DFT results

Crystal; Space group; Case; Method; Remark; E_surf with the bulk solid and H2 molecules as reference states [J m-2]
(001)-oriented ordered Sn0.25Ge0.75 surface; Cmcm, No. 63; H-passivated thin film, t = 8.3 Å; vdW-DF3-opt1; doubtful: it includes the strain energy of another functional's geometry; 0.440
(001)-oriented Si surface; P21/m, No. 11; H-passivated thin film, t = 15.7 Å; WC; doubtful: it includes the strain energy of another functional's geometry; 0.136